Simulation summary

B3 AlAs, V_Al defect, total spin moment of 2 μB in the +1 charge state and 3 μB in the 0 charge state, with a metastable structure in the +1 charge state / DD-r2SCAN (remark: the same atoms are lower as another defect; may be a broken-symmetry spin state; the spin is unsure) / mass-weighted lattice relaxation ΔQ between the +1 and 0 charge states 3.53 amu^½ Å / ΔR_max between charge states +1 and 0 0.20 Å
hexagonal La2O3(0001) hydroxylated to 10.0 OH groups/nm², surface O atom (bonded to 5 La; 3.3 Å below the adsorbate-free surface's top heavy atom) beside the adsorbed product of the step O-AlCl2* + H2O → O-AlCl(OH)* + HCl (earlier: AlCl3 monomer binds at O-H and loses Cl as HCl), 0.83 nm⁻² coverage / HSE06 ΔSCF on r2SCAN+rVV10 geometries (remark: its lab check passed, but had no case like this; one of several forms of this termination; the surface is metastable, as it has a lower form; the substrate's O line converged slowly; the product may have lower forms; a little less sure, as it converged slowly) / O 1s core-level shift with respect to the substrate line -0.48 eV
amorphous In-Ga oxide (In:Ga = 2:1), Ga atom (bonded to 4 O; to 5 O without the defect; 4.00 Å from the defect) at an O vacancy (charge 0; the missing O was bonded to 2 In and 1 Ga; nearest metals In at 1.7 Å, In at 1.9 Å, Ga at 2.0 Å, In at 3.6 Å and In at 3.8 Å) / LAK on r2SCAN geometries (remark: such values missed their lab check; a learned potential made the glass) / ⁷¹Ga NMR quadrupolar coupling parameter C_Q 22.5 MHz
wurtzite GaN in P63mc, Ca_Ga–Al_Ga center, charge -1, atom: Al with 4 N at 1.83 to 1.91 Å, part of the defect / r2SCAN ΔSCF (remark: such values missed their lab check, which had only other elements) / Al 2p XPS chemical shift vs. Al on the Ga site (q = 0) -0.59 eV / initial-state contribution to the Al 2p core-level shift relative to substitutional Al on the Ga site in charge state 0 -0.58 eV / final-state component of the Al 2p CLS (vs. Al_Ga with q = 0) -0.01 eV
Pca2₁ ZrO2 with Ba on 6.25% and W on 6.25% of the cation sites, zero stress, one Zr28Ba2W2O64 SQS supercell, best unconstrained minimum-energy path found for switching 32 f.u. / r2SCAN meta-GGA (remark: not checked against measurements; its saddle is one of uniform reversal) / polarization switching barrier 0.2 meV per formula unit
zircon-type HfSiO4, Si_Hf–B_Si center, charge -1, atom: B with 4 O at 1.45 to 1.57 Å, part of the defect / PBEsol ΔSCF on r2SCAN geometries (remark: such values missed their lab check, which had only other elements) / B 1s XPS chemical shift vs. B on the Si site (q = -1) 0.34 eV
Zn-substituted polar orthorhombic Hf0.5Zr0.5O2 with Zn on 3.12% of cation sites and 1.56% of the O sites vacant to compensate it, (111) film, +2% biaxial strain, Zr16Hf15ZnO63 SQS cell, homogeneous polarization switching via the tetragonal phase / DFT-LDA (remark: not checked against measurements; the tetragonal structure is distorted) / polarization switching barrier 26.3 meV per formula unit / energy of the switched state relative to the initial state, with the dopant sites unchanged 4.3 meV per formula unit / half of the polarisation reversal 2P_s along the c-axis 46.8 μC/cm2
rutile GeO2 in P42/mnm, interstitial Co / r2SCAN meta-GGA / Q_Bader(Co), q = +3 1.42 e / Q_Bader(Co), q = +2 1.14 e / Q_Bader(Co), q = +1 0.90 e
gas-phase reaction MoO2(Me-amd)2 → MoO2(Me-amd) + Me-amd, Me-amd: N,N'-dimethylacetamidinato / a collision-limit estimate on CCSD(T)//PBE0-D3(BJ) (remark: not checked against measurements; the program warned about an electronic state) / log10 k∞ (s⁻¹), upper bound, 200 °C -11.5 / log10 k∞ (s⁻¹), upper bound, 300 °C -5.9 / log10 k∞ (s⁻¹), upper bound, 400 °C -1.9
monoclinic Ga2O3, V_Ga–In_Ga center, charge -1, spin 1, on the Ga site with 4 O at a mean 1.84 Å and the Ga site with 6 O at a mean 2.00 Å, about Cs symmetry / r2SCAN on HSE06 geometries / total spin population on the Ga atoms -0.04 electrons / total spin population on the In atoms 0.00 electrons / total spin population on the O atoms 2.04 electrons
gas-phase reaction TaBr3F2 + HF → TaBr2F3 + HBr / transition-state theory with Eckart tunneling on r2SCAN-D4//ωB97X-D3(BJ) (remark: the same calculation in ωB97M-V missed its lab check on rates) / log10(k∞/cm³ molecule⁻¹ s⁻¹) at 100 °C -10.6 / log10(k∞/cm³ molecule⁻¹ s⁻¹) at 200 °C -11.1 / log10(k∞/cm³ molecule⁻¹ s⁻¹) at 300 °C -11.3 / log10(k∞/cm³ molecule⁻¹ s⁻¹) at 400 °C -11.5
gas-phase abstraction Rh(C2H4)2(acac) + Cl → Rh(CH3C(O)CHC(CH2)O)(C2H4)2 + HCl, acac: acetylacetonate / transition-state theory with Eckart tunneling on r2SCAN-D4//ωB97X-D3(BJ) (remark: not checked against measurements; a lower saddle may exist; the pair may be trapped as a complex) / log10(k∞/cm³ molecule⁻¹ s⁻¹) at 100 °C -9.4 / log10(k∞/cm³ molecule⁻¹ s⁻¹) at 200 °C -9.4 / log10(k∞/cm³ molecule⁻¹ s⁻¹) at 300 °C -9.3 / log10(k∞/cm³ molecule⁻¹ s⁻¹) at 400 °C -9.3
amorphous SiO2 with a surface OH density of 4.1 nm⁻², band of the umbrella of CH3 bonded to O (3 modes per cell) at the reacting site before the step O-H* + O-Hf(OMe)3* → (O)2Hf(OMe)2* + MeOH (earlier: Hf(OMe)4 monomer binds at O-H and loses OMe as MeOH), lateral cell size 1.5 nm² / DFT (PBEsol) (remark: not checked against measurements; one small patch, and a learned potential made the glass) / IR intensity per cell from the dynamic dipole normal to the surface 0.2 km/mol
the reaction MoO2Cl2* + Si* → MoO2Cl* + SiCl* on Si-terminated Mo3Si(110) precovered with 11.8 O per nm², 1.35 nm² cell / optB88-vdW//rev-vdW-DF2 (remark: the same calculation in rev-vdW-DF2 missed its lab check on clean surfaces' barriers; the layer has a lower arrangement that the search missed; the barrier may be too high, as the path starts above the reactants' lowest state; the surface itself rearranges; the layer rearranges into a higher form than its reference, and a lower one may exist) / transition-state energy relative to that on the clean surface, both referenced to the gas phase 5.02 eV
HfZrO4 in Pc, W_Hf–Al_Zr center, polar orthorhombic phase, Hf and Zr in alternate (001) planes, charge +2, spin 1/2, about C1 symmetry, nucleus: O with 1 W at 1.97 Å and 2 Zr at 2.09 to 2.39 Å, 2.7 Å from the atom with the most spin / r2SCAN on HSE06 geometries (remark: in a test radical the isotropic part was over 25% off the all-electron value) / a_iso(¹⁷O) -10.1 MHz / anisotropic ¹⁷O hyperfine coupling constant b (A∥ = a + 2b) -8.48 MHz
H-Si(110) surface with each top Si atom singly terminated, etch step (*Si)(*SiH)2SiH + H2O(g) + H2O(g) → (*SiH)2SiH(OH) + *SiH + H2O(g) (H2O breaking the Si-Si back bond, with a second H2O as the proton's relay), periodic slab with a lateral area of 1.25 nm² / r2SCAN+rVV10 (remark: this method missed its lab check on barriers; a higher saddle may lie on the way; a lower path may exist; the saddle covers only a later part of the step) / Ea (from the adsorbed state) 1.75 eV / barrier height relative to the separated reactants 1.21 eV
manganese substituted for titanium at the (113) twin boundary in C54-structured TiSi2, area per solute 0.72 nm², axis convention a < b < c / r2SCAN meta-GGA (remark: not checked against measurements) / solute binding energy at the most stable site relative to a substitutional site in bulk TiSi2, negative if bound -0.98 eV
O-covered Ir(111) (0.25 ML, fcc sites, 2×2), C atom (bonded to 3 H and Si; one of 3 alike) of intact adsorbed SiMe3(OH), 0.98 nm⁻² coverage / r2SCAN+rVV10 / C-H bond distance 1.09 Å / C-Si bond distance 1.85 Å / height along the surface normal, measured from the adsorbate-free slab's topmost heavy atom 2.3 Å
Bi diffusion along the Σ11 (113)[1-10] symmetric tilt grain boundary in fcc Rh / RPBE (remark: the same calculation in r2SCAN missed its lab check) / ΔE for moving the solute from its most stable bulk Rh site to the segregation site (negative = downhill) -0.48 eV
amorphous In-Ga-Zn oxide (In:Ga:Zn = 4:1:1), O atom (bonded to 4 In at 2.08 to 2.39 Å), defect-free, quenched sample 6 / r2SCAN meta-GGA (remark: such values missed their lab check; a learned potential made the glass; the sign means little, as η is near 1) / electric quadrupole coupling constant C_Q of the O-17 nucleus -3.20 MHz / asymmetry ηQ of the quadrupole coupling tensor 0.98
β-Si3N4(0001) with respective NH2 and NH surface densities of 6.0 and 6.0 nm⁻², reaction N-SiH2(NEt2)* + NH2 → N-SiH2(NEtCHMe)* + NH3 (hydrogen abstraction by a radical; following N-H* + SiH2(NEt2)2 → N-SiH2(NEt2)* + HNEt2; the grafted Si is bonded to one NH of the surface), periodic cell with a 1.50 nm² cross section / HSE06-D3(BJ)//r2SCAN+rVV10 with a ωB97M-V cluster correction (remark: not checked against measurements) / activation energy Ea measured from the adsorbed state 0.17 eV / ETS relative to the separated reactants 0.17 eV / activation barrier for the reverse reaction, starting from the adsorbed products 1.08 eV / overall energy barrier including desorption (largest rise from any state to a subsequent one) 0.17 eV
HCOOH* dissociation to HCOO* + H* on CH2CHCH2/Ru(0001) with 2.9 CH2CHCH2 species/nm², simulation cell of 1.02 nm² in the surface plane / optB88-vdW//rev-vdW-DF2 (remark: not checked against measurements) / ΔE of reaction with adsorbates at infinite separation -1.23 eV
wurtzite CdS (P63mc) with I on 6.25% of the S sites (1.2×10²¹ cm⁻³), periodic array of neutral dopants, at the undoped r2SCAN+rVV10 lattice, no spin-orbit coupling / TASK on r2SCAN geometries (remark: the same calculation in HSE06 missed its lab check) / theoretical band-gap change ΔEg for jellium electron doping of the pure host to the same carrier concentration -0.106 eV / optical bandgap increase of the undoped host with as many excess electrons in a homogeneous neutralizing background 1.230 eV / optical effective mass of the undoped host with the same number of electrons added in a jellium background 0.521 mₑ / Drude plasma frequency of the pristine host with the same electron concentration and a uniform compensating background 1.82 eV
amorphous mixed oxide of indium, gallium and zinc in the atomic proportions 1:3:6, Zn atom (bonded to 4 O at 1.97 to 2.09 Å), quenched structure 7, no defects / r2SCAN meta-GGA (remark: such values missed their lab check; a learned potential made the glass) / nuclear quadrupole coupling constant C_Q of ⁶⁷Zn 23.8 MHz / asymmetry ηQ of the quadrupole coupling tensor 0.46
bare bixbyite Y2O3(111), ligand transfer O* + CCl4 → O-CCl3* + Cl*, which hands Cl to a top Y atom (originally bonded to 5 O), 1.94 nm² cell / rev-vdW-DF2//r2SCAN+rVV10 (remark: not checked against measurements; the ligand ends on another atom) / reaction energy from the separated reactants to the product -3.84 eV
SiH3Cl* → SiH2Cl* + H* on CoSi2(111), Si-terminated, 1.8 PF3 nm⁻² precoverage, simulation cell of 1.12 nm² in the surface plane / rev-vdW-DF2 (remark: this method missed its lab check on clean surfaces' barriers; the saddle is mainly another motion than the bond's breaking; DFT didn't follow the whole path) / Ea from the adsorbed reactant 0.58 eV / reverse activation energy relative to the separately adsorbed products 1.44 eV
4H-SiC, Au_Si defect, 4H, charge state -2, S = 1/2, hexagonal Si site, approximately Cs symmetry / PBEsol on HSE06 geometries / total spin population on the Au atoms 0.22 electrons / total spin population on the C atoms 0.66 electrons / total spin population on the Si atoms 0.12 electrons
inward hopping of Cl at the Mo (111) facet, areal density 1.9 Cl nm⁻², inward hop from the lowest-energy on-surface site to the lowest-energy site between 2.15 and 4.3 Å deep / r2SCAN+rVV10 + harmonic transition-state theory on rescaled rev-vdW-DF2 geometries and vibrations (remark: not checked against measurements; the saddle leads to a state with a displaced host atom) / log₁₀(k/s⁻¹) at 200 °C -85.0 / log₁₀(k/s⁻¹) at 300 °C -68.2 / log₁₀(k/s⁻¹) at 400 °C -56.4
wurtzite ZnO, V_O–In_Zn center, N↑ − N↓ equivalent to 1 μB at q = +2 and 0 μB at q = +1 / r2SCAN meta-GGA (remark: one charge is never the lowest (negative U); the pair isn't bound at some charges; one charge would lose its carrier to a band; from an extrapolated curve; such barriers missed their lab check, and real ones can be far lower) / non-radiative electron-capture barrier by Marcus theory, starting from charge state +2 0.27 eV / Marcus activation energy for hole capture by the defect in charge state +1 0.33 eV
solid Fe(C14H15)(C5Me5) (C14H15 has SMILES Cc1c2c(c(C)[c-]3cccc13)CCC2), P-1 molecular crystal with 2 formula units in the primitive unit cell / PBE0-D4//rev-vdW-DF2 (remark: the same calculation in rev-vdW-DF2 missed its lab check on differences between like compounds; melting and decomposition are ignored; this method overstates metal-organics' vapor pressures, on average over tenfold) / log10(p_vap/Pa) at 25 °C -2.0 / log10(p_vap/Pa) at 125 °C 2.9 / log10(p_vap/Pa) at 175 °C 4.5 / log10(p_vap/Pa) at 225 °C 5.7 / solid–vapour equilibrium temperature at 1 Torr 379 K
regular C-C bond with added N in interface model 4 of SiO2 on the polar faces of 4H-SiC, distance from interface 1 1.1 Å, within 4H-SiC, (0001) Si-face in contact with SiO2 / HSE06 hybrid DFT (remark: one site in one model; the passivant doesn't stay bonded at the defect; the defect moves or rebonds away from this site) / net spin polarization N↑ − N↓ in charge state 0 1 μB / N–Si bond length, the shortest bond of the N atom, in charge state 0 1.741 Å / intrinsic atomic orbital (IAO) partial charge of N in charge state 0 -1.08 e / Hirshfeld spin on the main spin-bearing atom, C, q = 0 0.61 μB
Pca2₁ ZrO2 with Sr on 6.25% and Ta on 12.5% of the cation sites, unstressed, disorder represented by a single Zr26Ta4Sr2O64 quasirandom cell / r2SCAN+rVV10 / mean Ta charge state from Bader partitioning, positive for electron loss 3.03 e / mean Zr charge state from Bader partitioning, positive for electron loss 2.69 e / mean Sr charge state from Bader partitioning, positive for electron loss 1.59 e / mean O charge state from Bader partitioning, positive for electron loss -1.33 e